Calculated properties

* amorphous In-Ga-Zn oxide (In:Ga:Zn = 3:1:1), O atom (neighbours In at 2.12 Å (which has 5 O), In at 2.21 Å (4 O), In at 2.23 Å (6 O), In at 2.24 Å (6 O); 2.43 Å from the defect) at an O vacancy holding one H (charge 0; as H on metal; the missing O was bonded to 2 In, 1 Ga and 1 Zn; nearest metals In at 2.0 Å, In at 2.1 Å, In at 2.5 Å, Zn at 2.6 Å and Ga at 3.2 Å): HSE06 on r2SCAN geometries (remark: not checked against measurements; a learned potential made the glass; this form is never the stable one in HSE06) ¹⁷O isotropic hfcc -61.3 MHz, smallest-magnitude principal component of the oxygen-17 hyperfine interaction -48.0 MHz, ¹⁷O hyperfine coupling A<sub>yy</sub> (intermediate-magnitude principal value) -48.1 MHz, principal value of A(¹⁷O) with the largest magnitude -87.8 MHz